Simulation summary

compound, method, distance to the closest Re atom at the energetically most favorable site [angstrom], "Δz from the clean surface's topmost atom, at the most stable binding site [angstrom]", Bader charge at the preferred adsorption site [e], adatom spin moment magnitude (Hirshfeld) at the preferred adsorption site [μB], energy in the hcp hollow less that in the fcc hollow [eV]
single O atom adsorbed on Re(0001), r2SCAN+rVV10, 2.01, 1.20, -1.06, 0.00, -0.553